Within r2SCAN, from the Fermi surface, HfTe5 (Cmcm) is found to have a directionally averaged Drude plasma energy of 0.99 eV.
Within HSE06, tetragonal O10 Sn3 Ti2 (P-42$_{1}$m) is found to have a theoretical minimum vertical gap between the valence and conduction bands of 3.37 eV and a theoretical band gap in the presence of spin-orbit coupling of 3.38 eV.
kesterite Ag$_{2}$ZnSnTe$_{4}$ was studied in r2SCAN+rVV10, where its modulus of rigidity (G) equals 15 GPa and its Young's modulus of elasticity equals 41 GPa.
monoclinic Br6 Ir1 Mn1 (C2) was studied in r2SCAN, where its density equals 5.35 g cm⁻³, its energy relative to competing phases equals 4 meV per atom and its cohesive energy equals 2.97 eV atom⁻¹.